Calculated properties

Task: estimate the r²SCAN result for Si-site As at the (011) twin boundary in NiSi (MnP structure type) (optimal segregation site, A = 0.66 nm² per solute atom).
Answer: smallest As-Ni spacing around the As solute 2.27 Å, smallest As-Si spacing around the As solute 2.70 Å, q_Bader of the As solute -0.15 e and Voronoi atomic volume of segregated As 13.0 Å^3